Calculated properties

| formula | symmetry | theory | result |
|---|---|---|---|
| MgCdTe2 | Cm | r2SCAN+rVV10 | bulk-to-shear modulus ratio 3.05; longitudinal elastic wave velocity (v_l) 3.48 km/s; transverse sound velocity 1.66 km/s; average speed of sound 1.87 km/s; T_D 172 K; minimum lattice thermal conductivity 0.36 W m-1 K-1 |
| Sc6ZrSn | P4/mmm | r2SCAN | average volume per atom 24 A^3/atom |
| Mg3CoCl8 | R-3m | HSE06 | size of the largest magnetic moment inside any cobalt atomic sphere 2.69 μB |
| CuZn2AlS4 | I-42m | r2SCAN | number of electrons in occupied 3d states per Cu atom 9.8; occupied Cu 3d band centre relative to the VBM -1.18 eV; number of electrons in occupied 3d states per Zn atom 10; occupied Zn 3d band centre relative to the VBM -6.99 eV; number of electrons in occupied 3p states per Al atom 1.6; number of electrons in occupied 3p states per S atom 5.0 |
| Nb3I7Cl | P3m1 | r2SCAN+rVV10 | m_e* in the ab plane 4.0 mₑ |
| CaBiOsO6 | P-31c | r2SCAN | number of electrons in occupied 6s states per Bi atom 1.6; bismuth 6s band centre (filled states only, Fermi level at zero) -8.97 eV; number of electrons in occupied 6p states per Bi atom 1.2; bismuth 6p band centre (filled states only, Fermi level at zero) -5.09 eV; number of electrons in occupied 5d states per Os atom 5.0; osmium 5d band centre (filled states only, Fermi level at zero) -5.66 eV |
| Fe3Ni4 | I4/mmm | r2SCAN | net magnetization 1.69 T; spin polarization at E_F -62 % |
| SrIrCu2 | R-3m | r2SCAN | wavelength of the dip in R(λ) 650 nm; reflectance at the dip 47 % |
| Ti4Mo2Au3C3 | C2/c | r2SCAN | average volume per atom 14 A^3/atom |
| TiMnC | P-62m | r2SCAN | imaginary dielectric function ε_2 (interband only) at 0.5 eV 32; imaginary dielectric function ε_2 (interband only) at 0.75 eV 22; imaginary dielectric function ε_2 (interband only) at 1 eV 22; imaginary dielectric function ε_2 (interband only) at 1.25 eV 16; imaginary dielectric function ε_2 (interband only) at 1.5 eV 29; imaginary dielectric function ε_2 (interband only) at 2 eV 31 |
| NiNb4C2S4 | P2/m | r2SCAN | number of electrons in occupied 3d states per Ni atom 8.6; nickel 3d band centre (filled states only, Fermi level at zero) -2.89 eV; number of electrons in occupied 4d states per Nb atom 4.0; number of electrons in occupied 2p states per C atom 3.2; carbon 2p band centre (filled states only, Fermi level at zero) -4.69 eV; number of electrons in occupied 3p states per S atom 4.5 |
| CaEu3Nb2O9 | P-3m1 | r2SCAN | formation energy from the elements -3.1 eV/atom |
| Ba3Au2Sn2 | C2/m | r2SCAN | mean atoms-in-molecules (AIM) charge on Ba 1.26 e; mean atoms-in-molecules (AIM) charge on Au -0.89 e; mean atoms-in-molecules (AIM) charge on Sn -1.00 e |
| LaMgZn | Pmma | r2SCAN | reflectance at 450 nm 63 %; reflectance at 550 nm 69 %; reflectance at 633 nm 70 %; reflectance at 650 nm 70 % |
| Y2PdTe3 | Pnma | r2SCAN+rVV10 | effective mass of electrons along the crystallographic c axis 0.48 mₑ; electron effective mass m_e* along the b direction 0.72 mₑ; electron effective mass along the a axis 0.81 mₑ |
| Cs3LaU2Se9 | P-3m1 | r2SCAN+rVV10 | formation energy from the elements -1.5 eV/atom |
| Sr3Ga2HfO8 | P-3m1 | r2SCAN | distance between the nearest gallium and oxygen atoms 1.75 Å; distance between the nearest hafnium and oxygen atoms 2.06 Å; distance between the nearest strontium and oxygen atoms 2.25 Å |
| Ti5Co4Ni | P4/mmm | r2SCAN | mean atoms-in-molecules (AIM) charge on Ti 1.32 e; mean atoms-in-molecules (AIM) charge on Co -1.31 e; mean atoms-in-molecules (AIM) charge on Ni -1.36 e |
| La2Rh4SbAs3 | P-4m2 | r2SCAN | avg. Bader vol. (La) 21.1 Å³; avg. Bader vol. (Rh) 19.1 Å³; avg. Bader vol. (Sb) 19.9 Å³; avg. Bader vol. (As) 18.6 Å³ |
| La2MgHfO6 | R-3 | r2SCAN | energy separation ΔE to the next valence band 0.18 eV |
| Y3AgIn2 | P-3m1 | r2SCAN | absorptive part ε_2 of the interband dielectric function averaged from 800 to 2500 nm 25 |
| Ti2Pd2Pt | Cmcm | r2SCAN | DOS(E_F) (with SOC) 0.59 per eV per atom |
| BaAuGa2Ge | P4mm | r2SCAN | partial DOS of Ba 5d states at E_F per eV and Ba atom 0.35; partial DOS of Au 5d states at E_F per eV and Au atom 0.098; partial DOS of Ga 4s states at E_F per eV and Ga atom 0.048; partial DOS of Ga 4p states at E_F per eV and Ga atom 0.35; partial DOS of Ge 4s states at E_F per eV and Ge atom 0.054; partial DOS of Ge 4p states at E_F per eV and Ge atom 0.37 |
| KYCu2P2 | P-3m1 | r2SCAN | imaginary dielectric function ε_2 (interband only) at 3 eV 8.1; imaginary dielectric function ε_2 (interband only) at 5 eV 6.4 |